Computed values

| crystal | space group | case | functional | remark | result |
|---|---|---|---|---|---|
| α-quartz SiO2 | P3221 | Zr on Si's site next to a vacancy of Si, net spin 1 μB at charge +1 and 0 μB at charge 0 | DD-r²SCAN | such values missed their lab check | E(q = +1, R_eq of q = 0) − E(q = +1, R_eq of q = +1) 1.93 eV; Huang–Rhys factor in charge state +1, starting from the geometry of charge state 0 73; effective phonon energy at charge +1, +1/0 configuration coordinate 23 meV; E(q = 0, R_eq of q = +1) − E(q = 0, R_eq of q = 0) 2.13 eV; Huang–Rhys factor in charge state 0, starting from the geometry of charge state +1 57; effective phonon energy at charge 0, +1/0 configuration coordinate 33 meV |
| one N₂ molecule on suspended graphene with a pore of one removed hexagon (six atoms) | - | - | r²SCAN+rVV10 | r2SCAN+rVV10 missed its lab check on the few such cases measured; the molecule can also react with the sheet | energy of physisorption (negative if energetically favourable) -0.117 eV |
| HBr adsorbed on bare Ag(111) | - | coverage 0.87 per nm², intact | r²SCAN+rVV10 | this method missed its lab check | binding energy to the surface (negative if bound) -0.30 eV |
| atomic C adsorbed on Al-terminated D023-ZrAl3(110) | - | - | rev-vdW-DF2 | - | shortest C–Al bond length between adsorbate and surface 1.87 Å; shortest C–Zr bond length between adsorbate and surface 2.33 Å |
| o-HfO₂ | No. 29 | yttrium-tantalum pair (Y_Hf–Ta_Hf), charge -1, spin 1/2, about C1 symmetry, nucleus: Hf with 7 O at 1.99 to 2.25 Å, 3.93 Å from the atom with the most spin | DD-PBE0 on HSE06 geometries | hardly checked against measurements for such a metal; the electron may be partly the host's own; the isotropic part lacks core polarization | Hf-177 isotropic HFCC 8.07 MHz; dipolar ¹⁷⁷Hf hyperfine coupling constant T (A∥ = a_iso + 2T) 0.54 MHz |
| manganese–oxygen vacancy pair (Mn on the Ti site) located at the 180° (100) domain boundary in tetragonal BaTiO₃ | - | a and b fixed at SrTiO₃, charge 0, defect at non-polar parent-cell positions (0.5, 0.5, 0.5) and (0.5, 0.5, 0), wall coverage one defect per 65 Å² | HSE06 on r²SCAN+rVV10 geometries | not checked against measurements; the defect partly reverses its neighbours | defect–wall interaction energy, with attraction counted as positive 0.043 eV; defect energy offset between the two domains, magnitude 0.022 eV |
| InP | - | vacancy-carbon pair (V_P–C_P), charge +1, spin 1/2, about Cs symmetry, nucleus: P with 4 In at 2.53 to 2.58 Å, 2.53 Å from the atom with the most spin | PBEsol on HSE06 geometries | this charge is never the stable one; the isotropic part lacks core polarization; in a test radical the isotropic part was over 25% off the all-electron value | A_iso(³¹P) 19.7 MHz; axial hyperfine parameter b of phosphorus-31 (with A∥ = a + 2b) 12.9 MHz |
| pseudomorphic Al0.25Ga0.75N on GaN(0001) | - | N vacancy (charge +1; 6.2 Å into the GaN from the interface at the N face (000-1) of GaN; nearest its centre are Ga at 2.0 Å, Ga at 2.0 Å and Ga at 2.0 Å) in a stack | PBEsol on HSE06 geometries | atoms' shifts narrowly missed their lab check; one small model of the interface; the alloy is an ordered stand-in | defect-induced ΔE_B(Ga 2p) (initial state, averaged over 3 atoms 2.0 Å from the defect center, lower of 2 distinct values there) 0.90 eV; defect-induced chemical shift of the gallium 2p binding energy (initial state, one atom, higher-valued of 2 environments at 2.0 Å from the defect centre) 0.97 eV; defect-induced ΔE_B(N 1s) (initial state, averaged over 10 atoms 3.2 Å from the defect center, lower of 2 distinct values there) 0.46 eV; defect-induced N 1s BE shift without final-state effects (mean of 2 atoms 3.2 Å from the defect center, higher signed value of the 2 site types there) 0.51 eV; initial-state Ga 2p binding energy shift due to the defect, for a single atom 3.2 Å from the defect centre 0.33 eV |
| equilibrium [Hg(H₂O)₆]²⁺ + C₁₀H₁₂N₂O₈⁴⁻ ⇌ [Hg(C₁₀H₁₂N₂O₈)(H₂O)]²⁻ + 5 H₂O in aqueous solution | - | ligand, in any protonation state: ethylenediaminetetraacetate | ωB97M-V/C-PCM//B3LYP-D4 with no outer waters | the same calculation in ωB97M-V/SMD missed its lab check | log K for binding at 25 °C 57.1 |
| O_i in amorphous InGaZnO₄ with a low mass density of 5.53 g/cm³ | - | site hosting a peroxo group at defect charge 0, one O having Zn and In neighbors at 1.96 and 2.13 Å respectively, its partner three In at 2.18, 2.24 and 2.33 Å | DFT (r2SCAN) | a learned potential made the glass; not checked against measurements, and a related check on crystals missed; the RPA puts such levels lower in energy; one site in one model; includes a lasting rearrangement of the glass | (0/2-) CTL below the CBM 0.75 eV |
| amorphous-phase ZrF₄ | - | ligand transfer F* + AlCl(CH3)2 → Cl* + AlF(CH3)2, which hands Cl to a top Zr atom (originally bonded to 6 F), surface area of 1.39 nm² per cell | r²SCAN+rVV10 | this method missed its lab check on barriers; a higher saddle may lie on the way; a lower path may exist; a more strongly bound state lies off this path; one site of one small amorphous model | E_a,overall (largest rise from any state to a later one, incl. desorption) 1.68 eV |
| fcc Ir Σ5(001) twist GB with Mn solute | - | taking the place of iridium atoms, 2.71 solute atoms per square nanometre | PBEsol + Landauer transport | the same calculation in r2SCAN missed its lab check on pure metals' clean boundaries; what a magnetic solute adds depends strongly on the functional; may not be converged | impurity-induced excess boundary resistance (resistance × area) 0.131 fΩ m²; resistance-area product 0.732 fΩ m²; mean probability of electron backscattering at the interface 59.9 %; Landauer conductance divided by cross-sectional area 0.8184 ×10¹⁵ S/m² |
| the gas-phase protolysis Mo(OH)2Cl2 + H2O → Mo(OH)3Cl + HCl | - | - | transition-state theory with Eckart tunneling on CCSD(T)//ωB97X-D3(BJ) | the same calculation in ωB97M-V missed its lab check on rates; overstated, as the saddle lies below the reactants; its basis overbinds saddles with such heavy atoms, so the barrier is probably too low | log10 of the high-pressure-limit rate constant (cm³ molecule⁻¹ s⁻¹) at 100 °C -14.2; log10 of the high-pressure-limit rate constant (cm³ molecule⁻¹ s⁻¹) at 200 °C -13.6; log10 of the high-pressure-limit rate constant (cm³ molecule⁻¹ s⁻¹) at 300 °C -13.4; log10 of the high-pressure-limit rate constant (cm³ molecule⁻¹ s⁻¹) at 400 °C -13.4 |
| bromine-doped ZnSe (F-43m) with a dopant concentration of 6.9×10²⁰ atoms/cm³ (3.12% of the selenium replaced) | - | neutral dopants in a periodic supercell, undoped r2SCAN lattice parameters, without SOC | TASK on r²SCAN geometries | not checked against measurements | root-mean-square matrix element for electron scattering by dopants, multiplied by the cell volume, at wavevector transfer 0.55 Å⁻¹ and 1.38 eV from the band edge 23 eV Å³ |
| reaction Si3H8* → SiH3SiHSiH3* + H* on Si-terminated CoSi2(111) precovered with 2.7 Me-amd per nm² | - | 1.49 nm² cell, Me-amd: N,N'-dimethylacetamidinate | harmonic transition-state theory on RPBE//rev-vdW-DF2 | the layer rearranges into a lower form than its reference; the layer has a lower arrangement that the search missed; the surface itself rearranges; the layer rearranges into a higher form than its reference, and a lower one may exist | log10 of the backward rate constant in site⁻¹ s⁻¹ at 300 °C and unit coverages 13.1 |
| NbSi₂ | No. 180 | rhenium hopping between interstitial positions | PBEsol on r²SCAN geometries | not checked against measurements | E_m (3D) 1.38 eV; formation energy of the highest transition state for Re migration, referenced to bulk Re 5.48 eV |
| reaction of Co(tmeda)Cl₂ with NH₂ in the gas phase to form Co(CH₃N(CH₃)CH₂CHN(CH₃)CH₃)Cl₂ + NH₃ | - | tmeda: tetramethylethylenediamine | ωB97M-V//ωB97X-D3(BJ) | this method missed its lab check on transition metals' reaction enthalpies; spin-contaminated | ΔH of reaction at 298 K -51.0 kJ/mol; ΔG_rxn (100 °C, 1 bar) -56.7 kJ/mol; ΔG_rxn (200 °C, 1 bar) -57.9 kJ/mol; ΔG_rxn (300 °C, 1 bar) -59.0 kJ/mol; ΔG_rxn (400 °C, 1 bar) -60.1 kJ/mol |
| GeCl₃F + HF → GeCl₂F₂ + HCl protolysis transition state in the gas phase | - | on the singlet potential energy surface | ωB97X-D3(BJ) | - | length of the Ge-Cl bond being cleaved 2.45 Å; Mayer bond order for the Ge-Cl bond being cleaved 0.61; length of the H-F bond being cleaved 1.12 Å; Mayer bond order for the H-F bond being cleaved 0.50; length of the developing germanium–fluorine bond 1.93 Å; forming-bond Ge-F Mayer BO 0.54 |
| the aqueous oxidation of the Al-P bond of AlCl2(H2O)-PH2 (a cluster model of AlP) by Br2 | - | 3 further explicit waters, etchant at 1 mol/L, multistep oxidation | ωB97M-V/C-PCM//B3LYP-D4 | this method missed its lab check; the change with temperature is unreliable; rough, as its top isn't a saddle; the metal has fewer neighbors than in many solids, so may react far more easily than its film; the metal may hold too few waters; ωB97M-V's barriers on metals are below measured ones | base-10 logarithm of the per-bond Eyring rate in s⁻¹ at 80 °C and an etchant concentration of 1 mol L⁻¹ 12.1 |
| Pbcn Hf₀.₅Zr₀.₅O₂ (111) slab in vacuum (2 cation layers) | - | indexing cell: 4.9 × 5.7 × 5.2 Å, cation order: alternating Hf/Zr planes, adsorbates: none | PBEsol on r²SCAN+rVV10 geometries | not checked against measurements; it may have no barrier to the lower form; only metastable | γ_surf (mean of both faces) 1.3 J m⁻²; absolute vacuum-level difference between the two surfaces 0.20 eV |
| W(110) (clean surface) | - | C atom (bonded to 2 H and 2 C; one of 2 alike) of intact adsorbed trimethyl(pyrrolidino)silane, surface coverage 0.88 nm⁻² | r²SCAN ΔSCF on r²SCAN+rVV10 geometries | its lab check passed, but had no case like this | BE(C 1s) relative to the Fermi edge with single-line experimental calibration 285.50 eV |
| amorphous phase of In-Ga-Zn-O with 3:1:1 cation stoichiometry | - | O atom (bonded to 3 In and 1 Ga; 4.00 Å from the defect) at interstitial H (charge -1; as a hydroxyl; nearest metals Ga at 2.5 Å, In at 2.6 Å, In at 2.7 Å, Zn at 2.8 Å and In at 2.8 Å) | DFT (r2SCAN) | not checked against measurements; a learned potential made the glass; it may ionize in a larger cell; metals trap two of the electrons, and in HSE06 such forms are almost never as stable as charge +1; without the cell's charged background, about 0.2 eV higher per unit of positive charge; with the core hole its sign may differ | ΔE_B(O 1s, initial state) with respect to the pristine-film O average -0.05 eV; initial-state chemical shift of the O 1s XPS binding energy from the same atom's defect-free value -0.05 eV |
| zircon-type ZrSiO₄ | - | hydrogen-yttrium pair (Hᵢ–Y_Zr), charge -1, spin 1/2, about C1 symmetry, nucleus: O with 1 H at 0.98 Å, 1 Si at 1.68 Å, 1 Zr at 2.33 Å and 1 Y at 2.50 Å, 2.33 Å from the atom with the most spin | r²SCAN on HSE06 geometries | this charge is never the stable one | quadrupolar coupling constant χ of oxygen-17 -6.33 MHz; spin-up minus spin-down electron count in the atom's Voronoi cell 0.024 electrons |
| TaB2 | P6/mmm | Rh migration by the interstitial mechanism | DFT (r2SCAN) | - | Bader charge on Rh at the saddle point -0.75 e; μ(Rh) at the transition state 0 Bohr magnetons; saddle-point relaxation volume 26.2 Å³; nearest rhodium-boron distance at the transition state 2.08 Å; nearest rhodium-tantalum distance at the transition state 2.20 Å |